Within r2SCAN+rVV10, an O atom (bonded to 3 Ru of the surface) of adsorbed atomic O on clean Ru(0001) (areal coverage of 0.99 per square nanometer) is found to have a bond length O-Ru (to the surface) of 1.98 Å and a height above the adsorbate-free surface's top heavy atom of 1.1 Å.